Computed values

ωB97X-D3(BJ) run on gaseous SnMeI⁻, doublet, anion of: iodo(methyl)tin finished: tin–carbon distance = 2.221 angstrom, tin–iodine distance = 2.839 angstrom, carbon–tin–iodine angle = 92 degrees
transition-state theory on optB88-vdW//r2SCAN+rVV10 run on amorphous Si3N4 film surface with NH2 and NH site densities of 4.3 and 4.3 nm⁻², respectively, reaction [C2H2N3]* + MoO2Cl2 → Cl* + [C2H2N3]MoO2Cl at a full inhibitor layer of 1,2,4-triazole (bound by triazole + NH2* → C2H2N3* + NH3; 3.4 per nm²), less one molecule per cell,, 10 Pa gas pressure, 1.16 nm² cell (remark: not checked against measurements; its edge-sharing tetrahedra may be unusually reactive; one patch of a glass that a learned potential made; the slab has a lower form; with estimated vibrations) finished: log10 k_fwd (k_fwd in s⁻¹, adsorbed reactant) at 400 °C = -7.4
r2SCAN on r2SCAN+rVV10 geometries run on V_Al–O_N complex at the 180° (10-10) domain wall in wurtzite AlN, zigzag inversion domain boundary (IDB*), charge state q = -2, defect at fractional coordinates (0.333, 0.667, 0) and (0.333, 0.667, -0.5) of the non-polar parent cell, one defect per 93 Å² of wall, planar wall motion (remark: not checked against measurements) finished: barrier to domain-wall motion in the defect-free reference, same wall area = 3.110 eV
r2SCAN+rVV10 run on OSG (SiCOH) with one methyl group per three Si atoms (modeled as Si30C10O55H30), one N2 molecule, static structure, most stable location in one simulation box, center-to-nearest-atom distance in undisturbed glass: 3.42 Å, shortest contact: N···H 3.15 Å (remark: the glass is a bond-switching model) finished: net charge of the molecule from Bader analysis = 0.00 e, separation of the bonded atoms in the molecule = 1.112 angstrom, max. glass-atom displacement = 0.08 angstrom, strain energy of the glass network = 0.00 eV
HSE06 on r2SCAN geometries run on B1 P1 [F-43m], twin lamella three spacings thick on (111), both boundaries taken together finished: electron potential-energy step across the fault, towards the cation face = -0.098 eV
r2SCAN+rVV10 run on single rhenium adatom on suspended monolayer PtS2 (1T polytype) without defects (remark: this method missed its lab check; may not be converged; a second code binds it more weakly) finished: E_b at the lowest-energy site, relative to the free atom (positive = bound) = 4.94 eV, ΔE_TS for atom permeation, referenced to the gas-phase atom = -3.20 eV
ωB97M-V/SMD//B3LYP-D4 run on second transition state in the aqueous oxidation of the Ge-Si bond of Ge(SiH3)(OH)2-SiH3 (a cluster model of SiGe) by H2O2, 3 further explicit waters, etchant at 1 mol/L, multistep oxidation; at this point: Ge-Si breaks finished: Wiberg bond index (WBI) for the Ge-Si bond to the departing group = 0.63, intrinsic atomic orbital partial charge on the central germanium atom = 0.64 e, charge of the departing Si atom in the intrinsic atomic orbital basis = 0.73 e
ωB97M-V/SMD//B3LYP-D4 run on cleavage of the Si–O bond by aqueous H2F3⁻ in the Si(OSiH3)2F-OSiH3 cluster model of SiO2, 3 additional explicit H₂O, etchant at 1 mol L⁻¹, associative reaction path (remark: this method missed its lab check) finished: Δ‡G at 25 °C (greatest increase from the reactants or any preceding local minimum) = 45.2 kJ/mol, base-10 logarithm of the per-bond Eyring rate in s⁻¹ at 25 °C and an etchant concentration of 1 mol L⁻¹ = 4.9, log10 of the dilute-limit bimolecular TST rate constant per bond in M⁻¹ s⁻¹ at 25 °C = 4.9